First-principles data

HSE06 on r²SCAN geometries run on SiC (P63mc), interstitial Ni at the Si core of the basal 90° Shockley partial, 4H polytype, Burgers vector 1/3⟨1-100⟩, line along ⟨11-20⟩, glide plane (0001), core structure: glide set, with the single-period reconstruction, one defect per 12.3 Å of line (remark: not checked against measurements) finished: ground-state charge of the core-segregated defect with E_F at the middle of the band gap = 0.00 e, lowest-formation-energy charge state in the bulk crystal, E_F at midgap = 0.00 e, +2/+1 charge-state transition energy at the dislocation core, referenced to the bulk valence band edge = 1.18 eV, +1/0 charge-state transition energy at the dislocation core, referenced to the bulk valence band edge = 1.25 eV, 0/-1 charge-state transition energy at the dislocation core, referenced to the bulk valence band edge = 2.27 eV, (+2/+1) transition level above the bulk valence band maximum for the defect in bulk material = 0.38 eV